Calculated properties

1. Mg2Cd4SSe5 [P1]: HSE calculated bandgap 2.35 eV
2. TiNbMo5 [Fmm2]: GGA-PBEsol calculated bandgap 0.00 eV
3. cesium rubidium iodide Cs₂RbI₃ [Immm], (100) surface, 10.6 Å slab: HSE calculated bandgap 4.37 eV
4. Ti5CuAl4 [P4/mmm], (101) surface, 11.1 Å film: HSE calculated bandgap 0.00 eV
5. ZrIrSn intermetallic [Pnma]: LDA calculated bandgap 0.00 eV
6. Ag₅Cu₄ intermetallic [P31m], (101̄0) surface, 4.1 Å slab: r²SCAN calculated bandgap 0.00 eV
7. HgCu₂GeS₃Te [Cm], (010) surface, 11.9 Å slab: rev-vdW-DF2 calculated bandgap 0.61 eV
8. LaAu₂ZnGa intermetallic [I4̄m2], (100) surface, 6.5 Å slab: HSE calculated bandgap 0.00 eV